{"formula": "GeSiC2", "sg": "R3m", "case": "(11-20) surface, 9.5 Å film, hydrogen-capped", "xc": "PBEsol", "distance between the slab's top and bottom atomic planes, not counting H [Å]": 7.981, "minimum interatomic distance excluding H atoms [Å]": 1.871}
{"formula": "hexagonal-diamond germanium (112̄0) surface", "case": "H-terminated 16.2 Å slab", "xc": "PBE", "distance between the slab's top and bottom atomic planes, not counting H [Å]": 14.06, "minimum interatomic distance excluding H atoms [Å]": 2.460}
{"formula": "SiSn", "sg": "Pmma", "case": "(100) surface, 16.6 Å film, hydrogen-capped", "xc": "LDA", "distance between the slab's top and bottom atomic planes, not counting H [Å]": 14.71, "minimum interatomic distance excluding H atoms [Å]": 2.336}
{"formula": "SiGe (100) surface", "sg": "#40", "case": "H-terminated 9.8 Å slab", "xc": "r2SCAN", "distance between the slab's top and bottom atomic planes, not counting H [Å]": 7.933, "minimum interatomic distance excluding H atoms [Å]": 2.346}
{"formula": "3C-carborundum (110) surface", "case": "H-terminated 9.3 Å slab", "xc": "PBE", "distance between the slab's top and bottom atomic planes, not counting H [Å]": 7.711, "minimum interatomic distance excluding H atoms [Å]": 1.875}
{"formula": "Sn₂SiGe₃ (112̄0) surface", "sg": "#156", "case": "H-terminated 6.3 Å slab", "xc": "PBEsol", "distance between the slab's top and bottom atomic planes, not counting H [Å]": 4.325, "minimum interatomic distance excluding H atoms [Å]": 2.388}
{"formula": "SnGeSi (110) surface", "sg": "#12", "case": "H-terminated 7.9 Å slab", "xc": "PBEsol", "distance between the slab's top and bottom atomic planes, not counting H [Å]": 7.288, "minimum interatomic distance excluding H atoms [Å]": 2.350}
{"formula": "Ge₂Si₃ (001) surface", "sg": "#12", "case": "H-terminated 10.6 Å slab", "xc": "PBEsol", "distance between the slab's top and bottom atomic planes, not counting H [Å]": 9.858, "minimum interatomic distance excluding H atoms [Å]": 2.348}
{"formula": "elemental silicon (001) surface", "sg": "#12", "case": "H-terminated 20.4 Å slab", "xc": "PBEsol", "distance between the slab's top and bottom atomic planes, not counting H [Å]": 20.41, "minimum interatomic distance excluding H atoms [Å]": 2.316}
{"formula": "GeSi3", "sg": "R3m", "case": "(11-20) surface, 7.8 Å film, hydrogen-capped", "xc": "PBE", "distance between the slab's top and bottom atomic planes, not counting H [Å]": 5.902, "minimum interatomic distance excluding H atoms [Å]": 2.354}
{"formula": "elemental tin (0001) surface", "sg": "#194", "case": "H-terminated 3.8 Å slab", "xc": "PBE", "distance between the slab's top and bottom atomic planes, not counting H [Å]": 0.828, "minimum interatomic distance excluding H atoms [Å]": 2.840}
{"formula": "SnSi₃ (010) surface", "sg": "#42", "case": "H-terminated 19.3 Å slab", "xc": "r2SCAN", "distance between the slab's top and bottom atomic planes, not counting H [Å]": 17.97, "minimum interatomic distance excluding H atoms [Å]": 2.360}